Q: What does hybrid DFT (HSE06) give for Sb substituting for Te in a sheet of InTe (1 in 18)?
A: The electron affinity χ is 5.0 eV.